First-principles data

## SrPdF4 in I4/mcm
r²SCAN results
net moment: 0.00 μB per atom

## AlN₄NbZn₂ in #82
r2SCANh results
volume: 11.9 Å³ per atom

## Li₃S₄V in #31
r²SCAN results
volume: 20.7 Å³ per atom

## FeLa₂LiO₆ in #12
r²SCAN results
density: 6.47 g/cm³
energy above competing phases: -73 meV/atom
cohesive energy: 5.89 eV/atom